DFT results

formula & case & theory & remark & magnetic moment from the integrated net spin density [μ_B] \\
\hline
one H2 molecule on free-standing monolayer 1H-WS2 with one S vacancy in the upper face & dissociated and chemisorbed & r2SCAN+rVV10 & one such state, which may not be the lowest & 0.00 \\